Compound	Symmetry	Functional	Result
Zr₂MnNa₅F₁₅	#63	r2SCAN+U	calculated E_g 4.23 eV
Ni₄Cu₃YO₁₂	#204	r2SCAN+U	Y 4d contribution to N(E_F) in states per eV per Y atom 0.016; Cu 3d contribution to N(E_F) in states per eV per Cu atom 0.073; Ni 3d contribution to N(E_F) in states per eV per Ni atom 0.22; O 2p contribution to N(E_F) in states per eV per O atom 0.18
C₁₇H₁₃AgClN₃O₄S	#2	r2SCAN+rVV10	B/G ratio 2.52; speed of longitudinal sound waves 4.17 km/s; transverse elastic wave velocity v_t 2.13 km/s; mean sound velocity v_m 2.38 km/s; Debye temperature 329 K; minimum lattice thermal conductivity 1.0 W m-1 K-1
Rb2ZnGeS4	Fddd	r2SCAN+rVV10	d_NN(Ge–S) 2.22 angstrom; d_NN(Zn–S) 2.36 angstrom; d_NN(Rb–S) 3.41 angstrom
LaMn2Si3	Cmcm	DFT (r2SCAN)	electron occupation of the 3p subshell per silicon atom 2.8; mean energy of the filled silicon 3p states measured from the Fermi level -4.04 eV
MnWV₂	#123	DFT (r2SCAN)	unscreened Drude plasma energy 4.42 eV; lowest of the three principal unscreened plasma energies 2.76 eV; lowest plasmon energy 15.67 eV; opaque-surface solar absorptance α_sol 39 %; visible light transmittance of a 10 nm film 16 %; width of the hyperbolic region 0.00 eV
Pd₁₂ScY₃	#123	DFT (r2SCAN)	interband imaginary permittivity ε″ at 0.5 eV 2.9; interband imaginary permittivity ε″ at 0.75 eV 1.7; interband imaginary permittivity ε″ at 1 eV 8.9; interband imaginary permittivity ε″ at 1.25 eV 9.8; interband imaginary permittivity ε″ at 1.5 eV 7.4; interband imaginary permittivity ε″ at 2 eV 16
AlKTe₂	#140	r2SCAN+rVV10	electron occupation of the 3p subshell per potassium atom 6.0; occupied K 3p band centre relative to the VBM -13.84 eV; electron occupation of the 3p subshell per aluminum atom 1.8; electron occupation of the 5s subshell per tellurium atom 1.7; occupied Te 5s band centre relative to the VBM -10.30 eV; electron occupation of the 5p subshell per tellurium atom 4.7
K₂CdN₁₂	#12	DFT (r2SCAN)	E_f 0.10 eV per atom
ZnYSbO	#129	DFT (r2SCAN)	m_e* (∥ ab) 0.85 mₑ; electron effective mass along the c axis 1.3 mₑ
Co₂ZrHf	#225	DFT (r2SCAN)	spectral reflectance R(λ) at 450 nm 50 %; spectral reflectance R(λ) at 550 nm 44 %; spectral reflectance R(λ) at 633 nm 44 %; spectral reflectance R(λ) at 650 nm 44 %
InAu₃Y₂	#69	DFT (r2SCAN)	electron occupation of the 4d subshell per yttrium atom 2.1; mean energy of the filled yttrium 4d states measured from the Fermi level -2.52 eV; electron occupation of the 5d subshell per gold atom 9.6; mean energy of the filled gold 5d states measured from the Fermi level -4.70 eV; electron occupation of the 5s subshell per indium atom 1.3; mean energy of the filled indium 5s states measured from the Fermi level -6.06 eV
CdPbCaCl₆	#163	r2SCAN shifted to the HSE06 gap + SOC	refractive index for 589 nm light polarised normal to the c axis 1.94; refractive index along the c axis at 589 nm 1.92
VGe	#63	DFT (r2SCAN)	volume per atom 14.8 Å³ per atom
MnGa2S4	C2/c	DFT (r2SCAN)	stiffness matrix element C11 62.8 GPa; stiffness matrix element C12 26.6 GPa; stiffness matrix element C13 19.0 GPa; stiffness matrix element C22 101 GPa; stiffness matrix element C23 34.2 GPa; stiffness matrix element C33 113 GPa
CoBaAs₂	#42	DFT (r2SCAN)	plasma energy ħω_p 2.29 eV; square root of the mean-square Fermi velocity 3.48 ×10⁵ m/s; interconnect figure of merit ρλ 34.1 ×10⁻¹⁶ Ω m²; lowest plasma frequency ω_p 0.72 eV; maximum Drude plasma frequency 3.26 eV; ρλ product along the best axis 16.1 ×10⁻¹⁶ Ω m²
Sr2SnGe2	P4/mbm	DFT (r2SCAN)	compression modulus 43 GPa
HfFeSn	P-62m	DFT (r2SCAN)	volume per atom 17.7 Å³ per atom
Ir2Zn3	C2/m	DFT (r2SCAN)	volume per atom 13.9 Å³ per atom
EuRbP₄O₁₂	#14	DFT (r2SCAN)	d_NN(P–O) 1.48 angstrom; d_NN(Eu–O) 2.34 angstrom; d_NN(Rb–O) 2.91 angstrom
MgYbK₂As₂	#115	r2SCAN+rVV10	average QTAIM atomic volume of K 24.3 Å3; average QTAIM atomic volume of Yb 18.4 Å3; average QTAIM atomic volume of Mg 8.1 Å3; average QTAIM atomic volume of As 49.6 Å3
C₁₅H₁₆IN₃O₅	#2	r2SCAN+rVV10	calculated E_g 3.39 eV
RuAcO₄Cl	#12	r2SCAN shifted to the HSE06 gap	calculated energy difference ΔE (absorption onset minus band gap) 0.17 eV; direct optical absorption onset E_onset at 10 μm⁻¹ 2.75 eV; direct absorption coefficient at 589 nm 0.00 per μm; limiting efficiency of a 0.5-micrometre-thick solar cell based on the direct absorption spectrum 9.6 %
Ba2CaMg2	P21/m	DFT (r2SCAN)	electric field gradient V_zz at Ca 1.88 ×10²¹ V/m²; η_Q(Ca) 0.15; abs(C_Q) for Ca 1.85 MHz; frequency of the uppermost Ca NQR line 0.396 MHz